Computed values

Formula, Method, Remark, Log10 of the high-pressure rate constant in s⁻¹ (200 °C), Log10 of the high-pressure rate constant in s⁻¹ (300 °C), Log10 of the high-pressure rate constant in s⁻¹ (400 °C)
gas-phase reaction GeCl3(OiPr) → GeHCl3 + Me2CO, transition-state theory on PBE0-D3(BJ), not checked against measurements, -13.6, -8.9, -5.6
gas-phase reaction Ta(NEt2)5 → TaH(NEt2)4 + EtN=CHMe, transition-state theory on r²SCAN-D4//PBE0-D3(BJ), not checked against measurements, -3.9, -0.9, 1.3
the gas-phase reaction SiMe3(NEtMe) → SiHMe3 + MeN=CHMe, transition-state theory on CCSD(T)//PBE0-D3(BJ), not checked against measurements, -23.1, -16.7, -12.3
gas-phase reaction Pb(OiPr)2 → PbH(OiPr) + Me2CO, transition-state theory on CCSD(T)//PBE0-D3(BJ), not checked against measurements; the saddle lies below the separated products, 1.5, 3.6, 5.1